When a (001) slab of monoclinic ditellurium pentoxide (P2₁) is calculated with DFT-r2SCAN, the E_surf is 0.54 J m-2.
We ran DFT-r2SCAN on a (001) slab of tetragonal Sc₂GeSe (P4/nmm) and found that its E_surf is 0.39 J m-2.
When a (011) slab of orthorhombic sodium zinc tungsten nitride Na₄ZnWN₄ (I222) is calculated with DFT-r2SCAN, the E_surf is 0.75 J m-2.
When a (100) slab of orthorhombic ordered Cd₀.₂Zn₀.₈O (Pna2₁) is calculated with DFT-r2SCAN, the E_surf is 1.01 J m-2.
When the (112) surface of LiBaCaNbO5 (P4/nmm) is calculated with DFT-r2SCAN, the E_surf is 0.75 J m-2.
We ran DFT-r2SCAN on a (103) slab of tetragonal potassium mercury telluride K₁₆Hg₅Te₈ (P4/mmm) and found that its E_surf is 0.24 J m-2.
We ran r2SCAN+U on a (103) slab of tetragonal nickel thorium oxide Ni₂ThO₄ (P4/nmm) and found that its E_surf is 1.11 J m-2.
We ran r2SCAN+rVV10 on the (021) surface of Ga2Te3 (Cc) and found that its E_surf is 0.49 J m-2.
When a (110) slab of antiperovskite Ca₃BiN (Pm3̄m) is calculated with DFT-r2SCAN, the E_surf is 0.99 J m-2.
When a (001) slab of perovskite NdNiO₃ (Pnma) is calculated with DFT-r2SCAN, the E_surf is 1.52 J m-2.
We ran DFT-r2SCAN on a (331̄) slab of monoclinic intermetallic Pd₅Tl₃ (C2/c) and found that its E_surf is 0.96 J m-2.
When a (101̄4) slab of rhombohedral Ba₂TaSbO₆ (R3) is calculated with DFT-r2SCAN, the E_surf is 0.36 J m-2.
When a (201) slab of orthorhombic tin vanadium oxide SnVO₄ (Cmmm) is calculated with r2SCAN+rVV10, the E_surf is 0.99 J m-2.
When the (10-13) surface of KBa2Pt8 (P3m1) is calculated with DFT-r2SCAN, the E_surf is 1.06 J m-2.
When a (213̄0) slab of trigonal Na₆SeS₅ (P321) is calculated with r2SCAN+rVV10, the E_surf is 0.48 J m-2.
We ran r2SCAN+rVV10 on a (0001) slab of trigonal mercury hafnium selenide Hg₂HfSe₂ (P3̄m1) and found that its E_surf is 0.21 J m-2.